Simulation summary

compound; functional; remark; formation energy referenced to solid Mo and gas-phase HI, NH₃ and H₂ [eV]
Mo(NH₂)(HI)/β-Mo₂N(001) (mixed Mo/N termination); optB88-vdW//rev-vdW-DF2; the same calculation in rev-vdW-DF2 missed its lab check; -0.63